LAK ΔSCF on r2SCAN geometries predicts that a Ga atom (neighbours O at 1.89, 1.97, 1.98 and 2.04 Å; H at 1.57 Å; nearest metal Zn at 2.67 Å; 1.57 Å from the defect) at interstitial H (charge -1; as H on metal; nearest metals Ga at 1.6 Å, In at 2.5 Å, In at 2.8 Å, In at 3.1 Å and Ga at 3.2 Å) in InGaZnO4 (amorphous) (remark: not checked against measurements; a learned potential made the glass; usually not the lowest form at this charge; without the cell's charged background, about 0.2 eV higher per unit of positive charge) has a core-level Ga 2p binding-energy shift (relative to its element's mean in the defect-free film) of -0.25 eV.